{"formula": "the reaction Rh(hfac)(CO)2* → Rh(hfac)(CO)* + CO* on Rh(111) precovered with 2.5 CH3 per nm²", "case": "1.57 nm² cell, hfac: hexafluoroacetylacetonate", "xc": "rev-vdW-DF2", "remark": "the search may have missed a lower arrangement of the layer", "Rh-C bond length in the transition state (breaking bond) [angstrom]": 2.91, "absolute value of the transition-state imaginary frequency, frozen slab [cm⁻¹]": 167, "total net Bader charge of the adsorbed species in the TS geometry [e]": -0.96, "ZPE(TS) − ZPE(reactant state) [eV]": -0.03}
{"formula": "a-SiO2 (4.1 OH/nm²)", "case": "band of the O-H stretch of hydrogen-bonded OH bonded to Si (one mode per cell) at the reacting site after the step O-H* + O-HfBr3* → (O)2HfBr2* + HBr (earlier: HfBr4 binds at O-H and loses Br as HBr), 1.5 nm² supercell", "xc": "DFT-PBEsol", "remark": "not checked against measurements; one small patch, and a learned potential made the glass; the product may have lower forms", "IR intensity per cell from the dynamic dipole normal to the surface [km/mol]": 1.9}
{"formula": "an α-In2Se3-type monolayer of In2S2Se (S-In-Se-In-S from the bottom)", "case": "uniform polarization reversal at fixed lattice", "xc": "r2SCAN+rVV10", "remark": "not checked against measurements", "E_b for polarization switching [meV per 5-atom cell]": 15.68}
{"formula": "non-crystalline Ga-Zn oxide of metal composition Ga:Zn = 2:1", "case": "O atom (bonded to 3 Ga and 1 Zn; 3.18 Å from the defect) at interstitial H (charge -1; as a hydroxyl; nearest metals Ga at 2.4 Å, Ga at 2.5 Å, Ga at 2.6 Å, Ga at 2.8 Å and Zn at 3.0 Å)", "xc": "HSE06 on r2SCAN geometries", "remark": "such values missed their lab check; a learned potential made the glass; metals trap two of the electrons; includes a lasting rearrangement of the glass", "¹⁷O quadrupolar coupling constant C_Q [MHz]": 2.70}
{"formula": "interstitial H atom in the vicinity of the a-ZrO2/a-Al2O3 interface", "case": "depth of 0.3 Å in amorphous Al2O3 from interface 2, 1 O neighbor(s) in charge state +1, 2 Zr neighbor(s) in charge state -1", "xc": "DFT-r2SCAN", "remark": "one site in one model; one charge is only metastable; the H stays a proton, with its electrons on the stack's own atoms; its depth differs with its charge; the same calculation in HSE06 missed its lab check", "ε(+1/0) − E_VBM, a-ZrO2 [eV]": 4.53}
{"formula": "rutile (TiO2)", "case": "gallium atom occupying a titanium lattice site next to a gallium atom occupying a titanium lattice site, charge -2, atom: Ti with 6 O at 1.85 to 2.09 Å, 3.5 Å from the defect", "xc": "DFT-r2SCAN", "QTAIM atomic charge of Ti in the ground state [e]": 2.33, "shift in the QTAIM atomic charge of Ti from its value in the defect-free crystal [e]": -0.02}
{"formula": "hydroxylated β-Ga2O3(010), with 5.8 terminal OH and 5.8 bridging OH per nm²", "case": "Cl atom (in Cl3Ti; bonded to Ti; accepting an H bond from O) of the adsorbed product of the step O-H* + TiCl4 → O-TiCl3* + HCl, coverage 0.73 per nm²", "xc": "HSE06 ΔSCF on r2SCAN+rVV10 geometries", "remark": "not checked against measurements; the product may have lower forms", "Cl 2p3/2 XPS chemical shift referenced to the Cl atom bonded to Ti in the free TiCl4 molecule [eV]": -1.99}
{"formula": "scission of the Si–P linkage in Si(OH)3–PH2 (cluster representing Si:P) by the OH⁻ anion in water", "case": "explicit solvation by 3 further H2O, 1 mol dm⁻³ etchant, by an associative mechanism", "xc": "ωB97M-V/SMD//B3LYP-D4", "remark": "this method missed its lab check", "reactant-complex free energy at 25 °C, referenced to the free reactants [kJ/mol]": -13.0, "relative Gibbs energy of TS1 (Si-O bond forming and H transfer, 25 °C, separated reactants taken as zero) [kJ/mol]": 39.2, "ΔG of the first intermediate (adduct) vs. separated reactants at 25 °C [kJ/mol]": 9.0, "second-intermediate free energy referenced to the free reactants (bond broken, entering group bonded to the centre, 25 °C) [kJ/mol]": -38.9, "Gibbs free energy change at 25 °C from the isolated reactants to the third transition state (transfer of hydrogen) [kJ/mol]": -27.9, "free energy of the product complex with respect to the isolated reactants at 25 °C [kJ/mol]": -93.2}